First-principles data

Within r2SCAN, orthorhombic Cs₃Mn₃GaAsF₉ in C222, #21 is found to have a magnetic moment of 0.00 Bohr magnetons per atom.
hexagonal AlO(NO₃) in P6₁, #169 was studied in r2SCAN, where its magnetic moment equals 0.00 Bohr magnetons per atom.
Within r2SCAN, triclinic SrCuScF₆ in P-1, #2 is found to have a magnetic moment of 0.00 Bohr magnetons per atom.
Within r2SCAN+rVV10, monoclinic titanium oxyfluoride in P2₁/c, #14 is found to have a magnetic moment of 0.00 Bohr magnetons per atom.
Within r2SCAN+rVV10, monoclinic Al₂Sn₂O₅ in P2₁/c, #14 is found to have a magnetic moment of 0.00 Bohr magnetons per atom.
monoclinic TiTaBi₂ in P2₁/m, #11 was studied in r2SCAN+rVV10, where its magnetic moment equals 0.00 Bohr magnetons per atom.
Within r2SCAN+U, monoclinic Mn₂FeRe₂F₁₅ in Cc, #9 is found to have a magnetic moment of 0.00 Bohr magnetons per atom.
monoclinic Al₂B₅ in C2/m, #12 was studied in r2SCAN, where its magnetic moment equals 0.00 Bohr magnetons per atom.
Sr2ReO4 in P4/n was studied in HSE06, where its magnetic moment equals 0.00 Bohr magnetons per atom.
orthorhombic NiSc₂S₄ in Imma, #74 was studied in r2SCAN, where its magnetic moment equals 0.00 Bohr magnetons per atom.
Bi2MnSnS6 in P21 was studied in r2SCAN+rVV10, where its magnetic moment equals 0.00 Bohr magnetons per atom.
tetragonal YCrMoN₄ in P4₁22, #91 was studied in r2SCAN, where its magnetic moment equals 0.00 Bohr magnetons per atom.